{"compound": "NiAs-type palladium monotelluride", "system": "compare: mixture", "method": "GGA-PBEsol", "band gap calculated with the PBEsol functional [eV]": 0.00, "experiment": "band gap 0 eV (NiAs type, a metal, no gap)"}
{"compound": "Y5PdTe4", "space_group": "R-3m", "system": "compare: mixture", "method": "GGA-PBEsol", "band gap calculated with the PBEsol functional [eV]": 0.00}
{"compound": "Li3(N3)Cl2", "space_group": "C2/m", "system": "compare: mixture", "method": "GGA-PBEsol", "band gap calculated with the PBEsol functional [eV]": 4.24}
{"compound": "ScCrC2", "space_group": "P6_3/mmc", "system": "compare: elements", "method": "GGA-PBEsol", "band gap calculated with the PBEsol functional [eV]": 0.00}
{"compound": "Li2PtBi", "space_group": "F-43m", "system": "compare: mixture", "method": "GGA-PBEsol", "band gap calculated with the PBEsol functional [eV]": 0.00}
{"compound": "MgAuIn", "space_group": "F-43m", "system": "compare: mixture", "method": "GGA-PBEsol", "band gap calculated with the PBEsol functional [eV]": 0.00}
{"compound": "Mn2NH", "space_group": "P4/mmm", "system": "compare: elements", "method": "GGA-PBEsol", "band gap calculated with the PBEsol functional [eV]": 0.00}
{"compound": "BaAl2TeI6", "space_group": "P1", "system": "compare: mixture", "method": "GGA-PBEsol", "band gap calculated with the PBEsol functional [eV]": 2.88}